{"formula": "Ni3 P2 Si1 W3", "sg": "P-62m", "xc": "r2SCAN", "net moment [μB/atom]": 0.00}
{"formula": "Ag3 Au2 Mg1", "sg": "R32", "xc": "r2SCAN", "energy of formation [eV/atom]": -0.21}
{"formula": "Mn2 Ni1 O6 Sb1", "sg": "P1", "xc": "r2SCAN+rVV10", "energy of formation [eV/atom]": -1.74}
{"formula": "Br6 N3 P3", "sg": "Cm", "xc": "r2SCAN+D4", "density [g/cm³]": 3.13, "energy above competing phases [meV/atom]": 27, "experiment": "Br6 N3 P3 (Pnma): density 3.18 g/cm³ (single crystal, X-ray)"}
{"formula": "lutetium monotelluride (LuTe)", "sg": "P-6m2", "xc": "r2SCAN", "energy of formation [eV/atom]": -1.30}
{"formula": "Ga1 Lu1 O3", "sg": "R3c", "xc": "HSE06", "calculated least direct gap [eV]": 5.36, "density [g/cm³]": 8.67, "experiment": "Ga1 Lu1 O3 (phase not stated): density 8.8 g/cm³"}
{"formula": "Ag1 Rb1 Se1", "sg": "P63/mmc", "xc": "r2SCAN+rVV10", "density [g/cm³]": 5.23, "energy above competing phases [meV/atom]": -21, "cohesive energy [eV/atom]": 3.03}
{"formula": "SrAuSn", "sg": "P63/mmc", "xc": "r2SCAN", "net moment [μB/atom]": 0.18}
{"formula": "Ir1 O4 V1", "sg": "P21", "xc": "r2SCAN+rVV10", "net moment [μB/atom]": 0.00}
{"formula": "LiCr2F6", "sg": "Pc", "case": "transition: Curie", "xc": "r2SCAN fit to orders, mean field", "mean-field Curie temperature by the fit to orders [K]": 166}
{"formula": "Cl2 Fe2 O4 Sr3", "sg": "I4/mmm", "xc": "r2SCAN", "volume [Å³/atom]": 16.5}
{"formula": "K4Ag3O4", "sg": "I4/mmm", "xc": "r2SCAN", "remark": "the magnetic order is undecided", "largest atomic moment [μB]": 0.25, "magnetisation [T]": 0.00, "size of the spin polarisation at Fermi level [%]": 0.0, "lead of parallel spins over the best other order [meV per magnetic atom]": -3.1}
{"formula": "Cu3 Mn1 O4", "sg": "Pnnm", "xc": "r2SCAN", "energy of formation [eV/atom]": -1.16}
{"formula": "F6 Pt1 Sr1", "sg": "R-3m", "xc": "r2SCAN", "calculated least direct gap [eV]": 3.17}
{"formula": "Co2 O6 Ra1 Th1", "sg": "P4/mmm", "case": "NSP calculation", "xc": "r2SCAN", "volume [Å³/atom]": 11.5}
{"formula": "Cl3 O9 P5", "sg": "R3", "xc": "r2SCAN+D4", "net moment [μB/atom]": 0.00}